Simulation summary

[r2SCAN] V8Ga [I4/mmm]: ρ × λ (worst axis) = 20.3 ×10⁻¹⁶ Ω m²
[r2SCAN] Zn₂Ba₆N [No. 14]: ρ × λ (worst axis) = 213 ×10⁻¹⁶ Ω m², spin polarization of the current = -1 %
[r2SCAN] Pd₄ZrMg₃ [No. 123]: ρ × λ (worst axis) = 16.3 ×10⁻¹⁶ Ω m²
[r2SCAN] Pt₅Ni₇ [No. 12]: ρ × λ (worst axis) = 15.7 ×10⁻¹⁶ Ω m², spin polarization of the current = 42 %
[r2SCAN] CaCu2Ga2 [I4/mmm]: ρ × λ (worst axis) = 10.1 ×10⁻¹⁶ Ω m²
[r²SCAN+rVV10] Bi₂Pt₂Sr [No. 11]: ρ × λ (worst axis) = 41.5 ×10⁻¹⁶ Ω m²
[r2SCAN] La2MgIr4Sb3 [P-4m2]: ρ × λ (worst axis) = 32.3 ×10⁻¹⁶ Ω m²
[r2SCAN] CuTi₆C₄ [No. 63]: ρ × λ (worst axis) = 41.7 ×10⁻¹⁶ Ω m²